First-principles data

According to r2SCAN meta-GGA, Mn6ScCa2Si6 in I4/mmm has a volume dependence of the magnetic moment, ∂ln m/∂ln V of 0.88 and a bulk modulus (K) of 79.8 GPa.